Calculated properties

crystal & space group & method & remark & formation enthalpy [eV per atom] \\
\hline
MoCo4Cu & I422 & BEEF-vdW & doubtful & 0.53 \\